| formula | space group | functional | remark | result |
|---|---|---|---|---|
| Nd2MoO4(SeO3)2 | P-1 | DFT-r2SCAN | 4f levels left out | dE_g/dP -23.4 meV/GPa; calculated band gap volume deformation potential 1.65 eV; calculated direct-gap volume deformation potential aV 1.41 eV; bulk modulus (K) 70.5 GPa |
| triclinic C20H24N2 | P-1, #2 | r2SCAN+rVV10 | - | dE_g/dP -100 meV/GPa; calculated band gap volume deformation potential 0.96 eV; calculated direct-gap volume deformation potential aV 0.83 eV; bulk modulus (K) 9.6 GPa |
| tetragonal Zn2AuGaTe4 | I-42m, #121 | r2SCAN+rVV10 | - | dE_g/dP 93.9 meV/GPa; calculated band gap volume deformation potential -5.14 eV; calculated direct-gap volume deformation potential aV -5.14 eV; bulk modulus (K) 54.8 GPa |
| triclinic strontium cobalt tungstate | P-1, #2 | r2SCAN+U | - | dE_g/dP -27.5 meV/GPa; calculated band gap volume deformation potential 4.11 eV; calculated direct-gap volume deformation potential aV 3.69 eV; d ln M/d ln V 0.00; bulk modulus (K) 149 GPa |